First-principles data

r2SCAN predicts that hcp Ru (21-31) twin boundary, Zn segregant (solute at the Ru site with the most free volume, 1 atom per 0.93 nm²) (remark: this method missed its lab check) has a segregation energy from a substitutional site in bulk Ru (negative if bound) of -0.53 eV.